Computed values

tetragonal Zr₄In₂N(110) (I4₁/amd, no. 141), 7.8 Å film; HISS; electronic DOS in a window of about ±0.2 eV centered on the Fermi energy: 0.493 states/eV per atom
NbRu₃, thin (0001)-oriented layer, about 9 Å thick, with Pt for the outermost Ru; rev-vdW-DF2 (remark: doubtful); electronic DOS in a window of about ±0.2 eV centered on the Fermi energy: 0.726 states/eV per atom
tetragonal Cs₂IrFCl₅(100) (I4mm, no. 107), 14.2 Å film; r²SCAN+D3(BJ) (remark: doubtful: the smearing may have much effect on the result); electron affinity χ: 5.97 eV
hexagonal NaH₃PNO₃ (P6₃, no. 173); r²SCAN (remark: doubtful); c-axis lattice parameter: 5.993 Å
trigonal Mn₂Fe₅Co (P3m1, no. 156), Zn_Mn (next to 6 Fe and 6 Mn), 12.5% Zn; PBEsol (remark: doubtful); electronic DOS in a window of about ±0.4 eV centered on the Fermi energy: 1.212 states/eV per atom; near-E_F spin polarization: 8.07 %; total spin magnetic moment of the cell: 5.503 μ_B; highest spin moment of any atom: 1.419 μ_B
orthorhombic YMoN₃(100) (Ama2, no. 40), 11.2 Å film; r²SCAN; ionisation energy: 4.63 eV
orthorhombic W₂MoAl (Ama2, no. 40), vanadium-on-molybdenum substitution, 1 in 8; r²SCAN; cell parameter a: 4.983 Å; length of lattice vector b: 6.991 Å; c-axis lattice parameter: 6.992 Å; average distance from the dopant site to its 14 nearest neighbors: 2.868 Å; relative variation of the volume per atom: -0.427 %
Ta5W6Mo (Immm), neutral Ta-on-W antisite (next to 1 Mo and 7 Ta), 24-atom cell, from the pure elements; PBEsol; formation enthalpy: 0.21 eV